Calculated properties

formula; space group; system; method; remark; result
orthorhombic Ag2 S1 Sn1 Te2; Cmc21; -; r²SCAN; -; maximum zone-centre vibrational frequency of the computational cell 278.7 cm^-1
tetragonal F4 Rb2 V1; I4/mmm; +0.5% biaxial strain parallel to (001); HSE06; -; "maximum zone-centre vibrational frequency of the computational cell 480.6 cm^-1; largest single-site spin moment (m_max) 2.442 μ_B; energy relative to the unstrained structure 0.289 meV atom⁻¹; average in-plane stress (σ_xx + σ_yy)/2 (tensile > 0) 0.528 GPa"
triclinic C2 Hg1 N2 S2; P-1; constrained to the MnC2N2S2 lattice; r²SCAN+rVV10; -; maximum zone-centre vibrational frequency of the computational cell 2182 cm^-1
cubic barium metatitanate; Pm-3m; -; rigid-ion Morse (force field); -; maximum zone-centre vibrational frequency of the computational cell 771.8 cm^-1
monoclinic Ba3 Cd1 Sb4 Zn1; Cm; -; r²SCAN; -; "maximum zone-centre vibrational frequency of the computational cell 179.8 cm^-1; excess enthalpy over a mechanical mixture of C2/m Ba3Zn2Sb4 and C2/m Ba3Cd2Sb4 6.143 meV atom⁻¹"
orthorhombic As2 Hg1; Pna21; -; r²SCAN; -; maximum zone-centre vibrational frequency of the computational cell 259.8 cm^-1
cubic Mg3 Ni1 O4; Pm-3m; -1.5% [110] uniaxial strain; rigid-ion Morse (force field); -; "maximum zone-centre vibrational frequency of the computational cell 708.9 cm^-1; energy relative to the unstrained structure 1.809 meV atom⁻¹; σ (uniaxial, tension positive) -4.131 GPa"
zinc-blende gallium bismide; F-43m; -; PET-MAD-S 1.6 (machine-learned potential); -; maximum zone-centre vibrational frequency of the computational cell 187.6 cm^-1
monoclinic As1 Na6 P1 S8; Pm; -; r²SCAN; -; "maximum zone-centre vibrational frequency of the computational cell 549.0 cm^-1; excess enthalpy over a mechanical mixture of Pmn21 Na3AsS4 and Pmn21 Na3PS4 0.255 meV atom⁻¹"
rhombohedral La3 Mo1 O6; R-3; -; PBEsol; not the ground state; maximum zone-centre vibrational frequency of the computational cell 538.3 cm^-1
monoclinic Mg1 S1 Se1; Cm; -; LDA; -; maximum zone-centre vibrational frequency of the computational cell 397.0 cm^-1
KHI2; I4/mcm; -; r²SCAN+D3(BJ)-ATM; -; maximum zone-centre vibrational frequency of the computational cell 773.5 cm^-1